First-principles data

Crystal & Space group & System & Functional & Remark & Result \\
\hline
Zr3RhN(110) & #63 & thickness t = 12.5 Å & r2SCAN & - & E_surf 2.1 J/m^2 \\
TaNb3Ru4(110) & #123 & thickness t = 6.4 Å & HSE06 & doubtful: it includes the strain energy of another functional's geometry & E_surf 2.6 J/m^2 \\
BaCaAu2 & #123 & strontium substitutional on calcium (Sr_Ca), on 1 of 8 sublattice sites & r2SCAN & - & density of states within about 0.4 eV of the Fermi energy 0.652 states/eV per atom \\
In3GaAl2P6 & #8 & - & HSE06 & - & ΔHf -0.5 eV per atom \\
Ba4Ru4AsP3F4 & #107 & - & PBEsol & - & mean atomic volume 19 Å³ per atom \\
Sn3Ge2Se10 & P-3m1 & In substituting for Sn (site 2 of 2), 1 in 9 & r²SCAN+rVV10 & - & density of states within about 0.4 eV of the Fermi energy 0.339 states/eV per atom \\
Cd7HgSe7Te & P3m1 & Au substituting for Cd (site 1 of 7), 1 in 21 & PBEsol & - & substitution energy 1.9 eV \\
Ga3SeS2 & #8 & 2D sheet, N = 2 layers & TM & - & calculated electronic band gap 2.0 eV \\